C2H6O6Sr in P212121 | r²SCAN+rVV10 | hole effective mass along [001]: 20 mₑ | m_h* along a: 21 mₑ | hole effective mass along b: 25 mₑ
TlGaAl2Cl8 in P-3m1 | r²SCAN+rVV10 | m* of holes parallel to the (001) plane: 6.1 mₑ | hole effective mass along [001]: 1.4 mₑ
Ca2AlTiSi2O9F in P1 | r²SCAN | hole mass along an axis tilted 18° from [1−10]: 3.9 mₑ | hole mass along an axis tilted 24° from [111]: 4.6 mₑ | hole mass along an axis tilted 11° from [01−1]: 9.5 mₑ
ν-neodymium orthoborate | r²SCAN | hole mass along an axis tilted 6° from [1−1−1]: 1.8 mₑ | hole mass along an axis tilted 6° from [01−1]: 2.4 mₑ | hole mass along an axis tilted 22° from [111]: 11 mₑ
K2AgVCl6 in C2/m | r²SCAN+U+rVV10 | hole eff. mass (11° from a): 10 mₑ | hole effective mass along b: 11 mₑ | hole effective mass at 11° from the c* axis: 34 mₑ
Ba4SrHf5O15 in R-3m | r²SCAN | m* of holes parallel to the (001) plane: 2.2 mₑ | hole effective mass along [001]: 2.2 mₑ
C7H3KN2O6 in C2/c | r²SCAN+rVV10 | hole effective mass along [001]: 15 mₑ
PrSi2P6 in Cmc21 | r²SCAN | hole effective mass along [001]: 0.84 mₑ | m_h* along a: 2.4 mₑ | hole effective mass along b: 15 mₑ
LaGd3S6 in P21/m | r²SCAN | hole mass along an axis tilted 4° from [10−1]: 0.38 mₑ | hole effective mass along b: 1.3 mₑ | hole mass along an axis tilted 5° from [101]: 2.0 mₑ
CuPO4 in C2/c | r²SCAN | hole eff. mass (7° from a): 2.5 mₑ | hole effective mass along b: 3.5 mₑ | hole effective mass at 7° from the c* axis: 8.2 mₑ
RbGdBeTe3 in Cmcm | r²SCAN+rVV10 | m_h* along a: 0.20 mₑ | hole effective mass along b: 2.4 mₑ | hole effective mass along [001]: 3.0 mₑ
C3H5ClN4O4 in P21/c | r²SCAN+rVV10 | hole effective mass along b: 19 mₑ | hole effective mass along [001]: 20 mₑ
YbB2O4Cl in P-1 | r²SCAN | m_h* (7° from b): 1.1 mₑ | hole effective mass at 7 degrees from the direction perpendicular to the bc plane: 19 mₑ
CrSnGeO6 in P42nm | r²SCAN+U | m* of holes parallel to the (001) plane: 2.4 mₑ | hole effective mass along [001]: 3.7 mₑ
Rb2CuAuO4 in Amm2 | r²SCAN | m_h* along a: 0.91 mₑ | hole effective mass along [001]: 19 mₑ | hole effective mass along b: 19 mₑ
KMnOsO6 in P312 | r²SCAN | m* of holes parallel to the (001) plane: 44 mₑ